Simulation summary

Q: What does r²SCAN+rVV10 give for the ligand transfer F* + TiCl4 → Cl* + TiFCl3, which hands Cl to a top Y atom (originally bonded to 3 O and 3 F) on fluorine-terminated bixbyite-type Y2O3(111) with a F surface density of 3.1 nm⁻² (1.94 nm² slab cell) (remark: the ligand ends on another atom)?
A: The chlorine-yttrium distance in the product between the atoms that were meant to bond is 5.90 Å.